{"formula": "rubidium plutonium tin bromide RbPuSnBr6", "sg": "P312", "xc": "r2SCAN+U", "formation energy per atom [eV per atom]": -1.61}
{"formula": "Na2AgAlP2", "sg": "Ibam", "xc": "r2SCAN meta-GGA", "formation energy per atom [eV per atom]": -0.55}
{"formula": "C14H10O5", "sg": "P-1", "xc": "r2SCAN+rVV10", "formation energy per atom [eV per atom]": -0.35}
{"formula": "cesium thallium indium bromide Cs2TlInBr6", "sg": "Fm-3m", "xc": "r2SCAN+rVV10", "formation energy per atom [eV per atom]": -1.45}